DFT results

| compound | space group | functional | result |
|---|---|---|---|
| AuCoFe2N | P4/mmm, tetragonal | DFT (PBEsol) | density 11.49 g cm⁻³; average nearest-neighbor distance ⟨dNN⟩ 2.059 angstrom; average nearest-neighbor distance around Co (CN = 2) 1.898 angstrom; average nearest-neighbor distance around Fe (CN = 2) 1.906 angstrom |
| TaNb3N4O4 | Cm | DFT (r2SCAN) | density 5.939 g cm⁻³; average nearest-neighbor distance ⟨dNN⟩ 1.936 angstrom; lattice constant a 13.06 angstrom; b-axis length 3.854 angstrom; unit-cell parameter c 6.763 angstrom; ∠(a, c) of the conventional cell 107.8 deg |
| Al5As2N3 | C2, monoclinic | hybrid DFT (HSE06) | density 3.808 g cm⁻³; average nearest-neighbor distance ⟨dNN⟩ 2.017 angstrom; lattice constant a 10.68 angstrom; b-axis length 4.864 angstrom; unit-cell parameter c 7.629 angstrom; ∠(a, c) of the conventional cell 134.0 deg |
| C4MoTa3 | Pm-3m, cubic | DFT (r2SCAN) | density 12.99 g cm⁻³; average nearest-neighbor distance ⟨dNN⟩ 2.222 angstrom; lattice constant a 4.444 angstrom; average nearest-neighbor distance around Ta (CN = 6) 2.222 angstrom; average nearest-neighbor distance around Mo (CN = 6) 2.222 angstrom |
| CoIr5NiRu5 | Imm2, orthorhombic | DFT (r2SCAN) | density 16.29 g cm⁻³; average nearest-neighbor distance ⟨dNN⟩ 2.634 angstrom; lattice constant a 3.777 angstrom; b-axis length 11.22 angstrom; unit-cell parameter c 7.618 angstrom; average nearest-neighbor distance around Ir (CN = 12) 2.672 angstrom |
| Ag3AuHg2O8 | P-1, triclinic | DFT (r2SCAN) | density 9.582 g cm⁻³; average nearest-neighbor distance ⟨dNN⟩ 2.062 angstrom; lattice constant a 5.973 angstrom; b-axis length 5.987 angstrom; unit-cell parameter c 6.583 angstrom; average nearest-neighbor distance around Ag (CN = 4) 2.006 angstrom |
| F18Li6Si2Sn | P3, trigonal | hybrid DFT (HSE06) | density 3.254 g cm⁻³; average nearest-neighbor distance ⟨dNN⟩ 1.813 angstrom; lattice constant a 8.422 angstrom; unit-cell parameter c 4.640 angstrom; average nearest-neighbor distance around Sn (CN = 6) 1.965 angstrom; average nearest-neighbor distance around Si (CN = 6) 1.693 angstrom |
| Al3MoO12W2 | C2/m, monoclinic | DFT (r2SCAN) | density 6.801 g cm⁻³; average nearest-neighbor distance ⟨dNN⟩ 1.895 angstrom; lattice constant a 8.501 angstrom; b-axis length 6.675 angstrom; unit-cell parameter c 6.947 angstrom; ∠(a, c) of the conventional cell 114.2 deg |